DFT-PBE predicts that the (11-20) surface of Ni2AuIn2 (P3m1) (4.3 Å film) has a theoretical band gap of 0.00 eV. revPBE predicts that the (10-10) surface plane of TaW2 (P-3m1, no. 164) (3.9 Å thick layer) (remark: doubtful: it includes the strain energy of another functional's geometry) has a specific surface energy of 3.21 J/m^2. EAM (force field) predicts that AgCuAl (P3m1, no. 156) (remark: without LO-TO splitting) has a highest-frequency Γ mode without LO–TO splitting of 260 1/cm. HSEsol gives YSc2In2N5 (C2/m, no. 12) a theoretical lowest direct band-gap energy E_dir of 2.551 eV. PBE+D3(BJ) predicts that W4S5Te3 (Cm, no. 8) has a mean nearest-neighbour (NN) distance of tungsten for a coordination number of 3 of 2.407 Å. DFT-PBEsol predicts that the (010) surface plane of W3GeSi5 (Fmm2, no. 42) (13.7 Å thick layer) has a mean NN distance of 2.544 Å, a vertical distance between the film's topmost and bottommost nuclei of 11.58 Å and a closest atom–atom distance of 2.501 Å. DFT-PBE gives Nb substituting for Ta in TaMoS2Te2 (P-6m2) (1 in 4) (remark: doubtful: it includes the strain energy of another functional's geometry) a substitution energy E_sub of -0.38 eV. MACE-MPA-0 (machine-learned potential) predicts that the (010) surface plane of Co4HfZrSi4 (C2/m, no. 12) (3.7 Å thick layer) has a specific surface energy of 2.33 J/m^2. DFT-PBEsol predicts that the (100) surface plane of TaMo (Cmmm, no. 65) (6.4 Å thick layer) has a workfunction of 4.01 eV. DFT-PBE predicts that the (0001) surface of Co2AlSi2 (P-3m1) (9.3 Å film) has a D(E) averaged from about 0.2 eV below to about 0.2 eV above EF of 0.277 states/eV per atom. DFT-PBE gives Si2SnGe (P4/mmm) (remark: doubtful) a mixing enthalpy with respect to Fm-3m SiSn and Fm-3m SiGe of 48.76 meV/atom. DFT-PBEsol gives the (110) surface plane of α-cesium chloride (23.0 Å thick layer) a valence band maximum below the vacuum level of 5.47 eV. In the lab, CsCl (Pm-3m) shows an ionisation energy of 7.71 eV (photoelectric threshold).